Computed values

r²SCAN gives substitutional Ta on the Si site (Ta_Si) in 4H-SiC (on the quasi-cubic site of Si, net spin 0 μB at charge +1 and 1 μB at charge 0) (remark: such barriers missed their lab check, and real ones can be far lower) a Marcus electron-capture barrier, q = +1 of 0.01 eV and a height of the crossing point above the initial-state minimum in the configuration coordinate diagram, hole capture at q = 0 of 2.34 eV.